Simulation summary

Task: estimate the r²SCAN+rVV10 with HSE06 band edges result for Mg_Mo in hexagonal MoTe₂ (optimal growth conditions for doping, Mg at -1.96 eV and Mo at -0.73 eV on a chemical-potential scale where the pure elements are 0) (remark: not checked against measurements).
Answer: formation energy with Fermi level in mid gap 3.01 eV